[PBEsol on rescaled r²SCAN geometries] tungsten (W) (Pm3̄n, No. 223), vacancy-trapped phosphorus, the lowest of the inequivalent W sites, P next to 10 W (remark: not checked against measurements): vacancy trapping energy of interstitial phosphorus neglecting zero-point energy (positive when trapping is favorable) = 6.84 eV, Eb(P–vacancy) for interstitial P (positive = bound, incl. r²SCAN ZPE) = 6.88 eV
[DFT-r2SCAN] zirconium nitride (ZrN) (Fm3̄m, No. 225), P bound to the N vacancy, P next to 6 Zr (remark: not checked against measurements): vacancy trapping energy of interstitial phosphorus neglecting zero-point energy (positive when trapping is favorable) = 5.79 eV, binding energy Eb between the vacancy and the P interstitial (zero-point vibrations included, positive if binding is favourable) = 5.79 eV
[r²SCAN+rVV10 on rescaled r²SCAN geometries] ditantalum nitride (Ta₂N) (P3̄1m, No. 162), P bound to the Ta vacancy, P next to 5 Ta and 1 N, host N displaced off the lattice sites (remark: not checked against measurements; the lowest interstitial has a host atom off its site, which may take a high barrier to reach; in the undisturbed crystal it would dissolve less, bind to vacancies more strongly and perhaps move faster): vacancy trapping energy of interstitial phosphorus neglecting zero-point energy (positive when trapping is favorable) = 2.47 eV, Eb(P–vacancy) for interstitial P (positive = bound, incl. r²SCAN ZPE) = 2.49 eV
[PBEsol on rescaled r²SCAN geometries] tantalum nitride (TaN) (P6̄2m, No. 189), P bound to the N vacancy, P next to 5 Ta and 2 N (remark: not checked against measurements; the small cell strains the interstitial, raising its energy): vacancy trapping energy of interstitial phosphorus neglecting zero-point energy (positive when trapping is favorable) = 3.91 eV, Eb(P–vacancy) for interstitial P (positive = bound, incl. r²SCAN ZPE) = 3.91 eV